Mg3RhCu2 (space group P4/mmm) by r²SCAN => ε2 at 0.5 eV excluding the intraband (Drude) term 81, ε2 at 0.75 eV excluding the intraband (Drude) term 65, ε2 at 1 eV excluding the intraband (Drude) term 30, ε2 at 1.25 eV excluding the intraband (Drude) term 25, ε2 at 1.5 eV excluding the intraband (Drude) term 19, ε2 at 2 eV excluding the intraband (Drude) term 10
tetragonal LaTaAsO (space group #129) by r²SCAN => DOS at EF 0.43 per eV per atom
monoclinic Cs2CdNp2S6 (space group #12) by r2SCAN+rVV10 => average atomic basin volume of cesium from Bader analysis 37.1 Å³, average atomic basin volume of cadmium from Bader analysis 17.7 Å³, average atomic basin volume of neptunium from Bader analysis 19.0 Å³, average atomic basin volume of sulfur from Bader analysis 31.8 Å³
orthorhombic Ca3Zn9Al2 (space group #71) by r²SCAN => average Ca Bader charge 1.35 e, average Zn Bader charge -0.58 e, average Al Bader charge 0.56 e
Ca5InAl5 (space group P-6m2) by r²SCAN => Drude plasma energy ħΩ_p 2.93 eV, root-mean-square Fermi velocity 4.39 ×10⁵ m/s, ρ0λ product 26.7 ×10⁻¹⁶ Ω m², lowest Drude plasma frequency 2.84 eV, maximum plasma energy ħω_p 2.97 eV, resistivity × MFP along the best axis 26.3 ×10⁻¹⁶ Ω m²
CaNiO3 (space group R-3c) by r2SCAN+U => Ca 3d partial density of states at the Fermi level per eV per Ca atom 0.040, Ni 3d partial density of states at the Fermi level per eV per Ni atom 0.12, O 2p partial density of states at the Fermi level per eV per O atom 0.45
tetragonal Ti2CoIr2PdAl2 (space group #115) by r²SCAN => calculated band gap with SOC 0.00 eV
hexagonal Ca2PtZn3 (space group #194) by r²SCAN (remark: metallic, and in good metals electrons carry most of the heat) => Pugh's ratio B/G 2.09, longitudinal sound velocity 4.16 km/s, transverse speed of sound 2.24 km/s, vm 2.50 km/s, Debye temperature 280 K, κph,min 0.68 W m⁻¹ K⁻¹
Hf6Co5Ru (space group Immm) by r²SCAN => ruthenium electric field gradient (Vzz) -0.91 ×10²¹ V/m², ruthenium electric field gradient (EFG) asymmetry parameter 0.64, magnitude of CQ(Ru) 10.1 MHz, highest Ru NQR frequency 2.85 MHz
orthorhombic Mn4AuZnN2 (space group #38) by r²SCAN => volume dependence of the magnetic moment, ∂ln m/∂ln V 0.71, bulk modulus of elasticity 115 GPa
monoclinic RhIr2Pt2 (space group #12) by r²SCAN => calculated band gap with SOC 0.00 eV
Sc6GaAs2Se3 (space group C2/m) by r²SCAN => real part of the dielectric constant at a wavelength of 633 nm 3.7, imaginary part of the relative permittivity at 633 nm 10